DFT results

compound & space group & method & result & lab value \\
\hline
Co₅Fe₆Mn & Cmmm & DFT (r2SCAN) & volumetric mass density 8.20 g/cm³; energy above the convex hull of competing phases 62 meV atom⁻¹; cohesive energy (E_coh) 4.71 eV/atom; density of states at the Fermi energy 0.46 per eV per atom & - \\
antifluorite Li2Te & Fm-3m & DFT (r2SCAN) & volumetric mass density 3.40 g/cm³; energy above the convex hull of competing phases -254 meV atom⁻¹; cohesive energy (E_coh) 3.00 eV/atom & density = 3.39 g/cm³ (fluorite, X-ray), cohesive energy = 2.97 eV per atom (heats of formation) \\
GdCoAl4 & Cmcm & DFT (r2SCAN) & volumetric mass density 5.23 g/cm³; energy above the convex hull of competing phases 29 meV atom⁻¹; cohesive energy (E_coh) 4.33 eV/atom; density of states at the Fermi energy 0.33 per eV per atom & - \\
Al₃RhSc₃Si₂ & P6̄2m & DFT (r2SCAN) & volumetric mass density 4.08 g/cm³; energy above the convex hull of competing phases -45 meV atom⁻¹; cohesive energy (E_coh) 5.08 eV/atom; density of states at the Fermi energy 0.31 per eV per atom & - \\
Ca3MgO4 & Cmmm & DFT (r2SCAN) & volumetric mass density 3.41 g/cm³; energy above the convex hull of competing phases 85 meV atom⁻¹; cohesive energy (E_coh) 5.49 eV/atom & - \\
Mg2RuO4 & P4122 & DFT (r2SCAN) & volumetric mass density 4.69 g/cm³; energy above the convex hull of competing phases 35 meV atom⁻¹; cohesive energy (E_coh) 5.19 eV/atom & - \\
Al2SbAs & P-4m2 & r2SCAN+rVV10 & volumetric mass density 4.03 g/cm³; energy above the convex hull of competing phases 37 meV atom⁻¹; cohesive energy (E_coh) 3.72 eV/atom & - \\
BiBaNa & P6̄2m & DFT (r2SCAN) & volumetric mass density 5.50 g/cm³; energy above the convex hull of competing phases -76 meV atom⁻¹; cohesive energy (E_coh) 2.77 eV/atom & - \\